Calculated properties

## thortveitite (Sc2Si2O7) (C2/m), Nb substituting for Sc, 1 in 6
r2SCAN+rVV10 results
total spin magnetic moment of the cell: 2 μ_B
highest spin moment of any atom: 1.179 μ_B

## AlInS₃ (C2/m, monoclinic), neutral aluminum self-interstitial, 30-atom cell
r2SCAN+D3(BJ) results
total spin magnetic moment of the cell: 1 μ_B
highest spin moment of any atom: 0.114 μ_B

## Sc2TiO5 (Cmc21), Hf substituting for Sc (site 1 of 2), 1 in 12
r2SCAN+rVV10 results
total spin magnetic moment of the cell: 1 μ_B
highest spin moment of any atom: 0.477 μ_B

## CoSc (Pm-3m, cubic), iridium atom occupying a cobalt lattice site, 1 in 16
PBEsol results
remark: doubtful
total spin magnetic moment of the cell: 0.074 μ_B

## pseudowollastonite-type strontium metasilicate, niobium atom occupying a silicon lattice site (site 2 of 2), 1 in 6
TASK results
total spin magnetic moment of the cell: 0.997 μ_B
highest spin moment of any atom: 0.807 μ_B

## chalcopyrite cadmium silicon arsenide, gold atom occupying a cadmium lattice site, 1 in 10
WC results
remark: doubtful
total spin magnetic moment of the cell: 0.292 μ_B
highest spin moment of any atom: 0.039 μ_B

## chalcopyrite zinc tin arsenide, tantalum atom occupying a zinc lattice site, 1 in 8
r2SCAN results
remark: doubtful: the moment doesn't fit the electron count, so bands are partly filled on this k-mesh
total spin magnetic moment of the cell: 1.667 μ_B
highest spin moment of any atom: 0.752 μ_B

## I₂S₂Ti, vanadium atom occupying a titanium lattice site in a sheet, 1 in 8
PBEsol results
total spin magnetic moment of the cell: 1 μ_B
highest spin moment of any atom: 0.792 μ_B

## AlGa₇P₈ (R3m, rhombohedral), neutral vacancy on the phosphorus sublattice (site 1 of 8), 48-atom cell
PBEsol results
remark: doubtful: the moment doesn't fit the electron count, so bands are partly filled on this k-mesh
total spin magnetic moment of the cell: 0.872 μ_B
highest spin moment of any atom: 0.079 μ_B

## brownmillerite dicalcium aluminate, sodium atom occupying a calcium lattice site, 1 in 8
AM05 results
remark: doubtful: the moment doesn't fit the electron count, so bands are partly filled on this k-mesh
total spin magnetic moment of the cell: 0.778 μ_B
highest spin moment of any atom: 0.113 μ_B

## tribarium silicate (Ba₃SiO₅) (I4/mcm, tetragonal), lithium atom occupying a silicon lattice site, 1 in 4
WC results
total spin magnetic moment of the cell: 3 μ_B
highest spin moment of any atom: 0.458 μ_B

## β-Si3N4 (P63/m), Ag substituting for Si, 1 in 18
r2SCAN results
total spin magnetic moment of the cell: 3 μ_B
highest spin moment of any atom: 0.626 μ_B

## MgAl2O4 (Cmcm), Fe substituting for Mg, 1 in 6
PBEsol+U results
total spin magnetic moment of the cell: 4 μ_B
highest spin moment of any atom: 3.743 μ_B

## GdScO3 (Pnma), Er substituting for Gd, 12.5% Er
r2SCAN results
total spin magnetic moment of the cell: 52 μ_B
highest spin moment of any atom: 6.851 μ_B

## wurtzite-derived Mg₂N₃P, gold atom occupying a phosphorus lattice site, 16.7% Au
rSCAN results
total spin magnetic moment of the cell: 2 μ_B
highest spin moment of any atom: 0.464 μ_B

## scandium vanadate (ScVO₄) (P2/c, monoclinic), neutral vanadium on the scandium site, 48-atom cell
PBEsol results
total spin magnetic moment of the cell: 2 μ_B
highest spin moment of any atom: 0.970 μ_B

## Ba2CaSnSe4 (P2/m), In substituting for Sn, 1 in 4
r2SCAN+D3(BJ) results
total spin magnetic moment of the cell: 1 μ_B
highest spin moment of any atom: 0.337 μ_B

## BeCl₃Rb (C2/m, monoclinic), neutral interstitial hydrogen atom, 30-atom cell
r2SCAN+D3(BJ) results
total spin magnetic moment of the cell: 1 μ_B
highest spin moment of any atom: 0.758 μ_B

## iron(III) vanadate (FeVO₄) (I-4m2, tetragonal), chlorine atom occupying an oxygen lattice site, 1 in 16
PBE0-1/3 results
total spin magnetic moment of the cell: 1 μ_B
highest spin moment of any atom: 4.189 μ_B

## KNiRhCl6 (P312), neutral Kr interstitial, 27-atom cell
r2SCAN results
total spin magnetic moment of the cell: 6.002 μ_B
highest spin moment of any atom: 1.589 μ_B

## Al₆GaN₇ (Imm2, orthorhombic), carbon atom occupying a nitrogen lattice site (site 1 of 4), 7.14% C
PBEsol results
remark: doubtful: the moment doesn't fit the electron count, so bands are partly filled on this k-mesh
total spin magnetic moment of the cell: 0.872 μ_B
highest spin moment of any atom: 0.248 μ_B

## antifluorite lithia, mercury atom occupying a lithium lattice site, 1 in 32
r2SCAN results
total spin magnetic moment of the cell: 1 μ_B
highest spin moment of any atom: 0.147 μ_B

## K2NiF4-type barium orthostannate, carbon atom occupying an oxygen lattice site (next to 1 Sn), 1 in 20
r2SCAN+rVV10 results
total spin magnetic moment of the cell: 2 μ_B
highest spin moment of any atom: 1.208 μ_B

## Cs₆OTe₂ (P-3, trigonal), iodine atom occupying a tellurium lattice site, 1 in 6
DD-RSH-CAM results
remark: doubtful
total spin magnetic moment of the cell: 1 μ_B

## SrMnBi2 (C2), neutral Mn vacancy (site 2 of 2), 32-atom cell
HSE06 results
remark: doubtful
total spin magnetic moment of the cell: 3 μ_B

## GaInSSe (C2/m, monoclinic), arsenic atom occupying a sulfur lattice site, 1 in 6
r2SCAN+D3(BJ) results
remark: doubtful
total spin magnetic moment of the cell: 0.334 μ_B
highest spin moment of any atom: 0.116 μ_B

## Li₆Nb₂O₆P (P1, triclinic), middle pair
WC results
remark: doubtful: the moment doesn't fit the electron count, so bands are partly filled on this k-mesh
total spin magnetic moment of the cell: 0.667 μ_B
highest spin moment of any atom: 0.244 μ_B

## magnesium sesquicarbide (Mg₂C₃) (C2/m, monoclinic), silver atom occupying a magnesium lattice site, 1 in 24
PBEsol results
remark: doubtful
total spin magnetic moment of the cell: 0.321 μ_B
highest spin moment of any atom: 0.035 μ_B

## 2H-copper(I) aluminate, arsenic atom occupying an oxygen lattice site, 1 in 16
PBEsol results
total spin magnetic moment of the cell: 1 μ_B
highest spin moment of any atom: 0.171 μ_B

## LaMnOTe₂ (C2/m, monoclinic), iodine atom occupying a tellurium lattice site (3-fold site), 1 in 12
sX-LDA results
remark: not the ground state
total spin magnetic moment of the cell: 28.47 μ_B
highest spin moment of any atom: 4.664 μ_B

## Ba₃Ge₂MnO₈ (P-3m1, trigonal), neutral vacancy on the oxygen sublattice (2-fold site), 28-atom cell
LDA+U results
total spin magnetic moment of the cell: 10 μ_B
highest spin moment of any atom: 4.519 μ_B

## Cr₂O₈PbTl₂ (R-3m, rhombohedral), neutral vacancy on the oxygen sublattice (site 1 of 2), 26-atom cell
r2SCAN+rVV10 results
total spin magnetic moment of the cell: 2 μ_B
highest spin moment of any atom: 1.572 μ_B